Calculated properties

crystal	symmetry	case	theory	result
tricobalt nitride (Co$_3$N)	P-6m2, hexagonal	-	DFT (LDA)	V/N 8.9 Å^3/atom
Sr2CuAg	P4/mmm	-	MS2	V/N 27.9 Å^3/atom
Nb$_2$Mn$_3$Sn	R-3m, rhombohedral	same cell size and shape as Nb$_2$Mn$_3$Ge	DFT (r2SCAN)	nearest-neighbor distance averaged over all atoms 2.603 Å; average distance from the Sn site to its 6 nearest neighbors 2.468 Å
Cu$_2$InGaSe$_2$Te$_2$	C2, monoclinic	-	DFT (r2SCAN)	frequency of the lowest Γ-point optical mode (negative values denote imaginary frequencies) 55.66 1/cm
InGa2Al2N5	R3m	-	evGW0@PBEsol	theoretical energy band gap 2.08 eV
KLa$_2$NbO$_6$	C2/m, monoclinic	biaxially strained by -1% in the (001) plane	HSEsol	V/N 15.1 Å^3/atom
SrIrRh	Imma	-	DFT (PBEsol)	formation energy -0.23 eV atom⁻¹
Cs$_6$Te$_2$SeS	P3, trigonal	-	optB86b-vdW	hole effective mass (harmonic mean over directions) 1.351 m₀